| formula | case | method | remark | result |
|---|---|---|---|---|
| single In-for-Mo substitution 1.2 Å deep in the Si-terminated (10-11) slab of hexagonal MoSi2 | relaxed In position: off-site | BEEF-vdW on rescaled rev-vdW-DF2 geometries | the same calculation in rev-vdW-DF2 missed its lab check on pure metals | energy change on replacing one molybdenum atom with indium drawn from gaseous InH3 less 3/2 H2, the removed atom going to solid molybdenum -0.46 eV; energy of the impurity at this site relative to the same kind of site 4.6 Å deep (negative means more stable here) -3.28 eV |
| one palladium atom replacing a host atom 4.0 Å beneath the (111) face of ferromagnetic nickel | - | BEEF-vdW on rescaled rev-vdW-DF2 geometries | the same calculation in rev-vdW-DF2 missed its lab check on pure metals | ΔE for host + Pd(s) → host with Pd replacing one Ni + Ni(s, ferromagnetic) 0.28 eV |
| Mo(111) slab with a single Ta-for-Mo substitution at 2.5 Å depth | - | r²SCAN+rVV10 on rescaled rev-vdW-DF2 geometries | the same calculation in rev-vdW-DF2 missed its lab check on pure metals | formation energy of substitutional Ta on the Mo site (referenced to the elemental solids) -0.34 eV; energy of the impurity at this site relative to the same kind of site 5.2 Å deep (negative means more stable here) 0.05 eV |
| Ag in place of one Ta atom 0.6 Å below the N-terminated ε-TaN(10-11) surface | Ag relaxes off the site | rev-vdW-DF2 | this method missed its lab check on pure metals; metastable, as the impurity lies lower away from the site | formation energy of substitutional Ag on the Ta site (referenced to the elemental solids) 2.28 eV |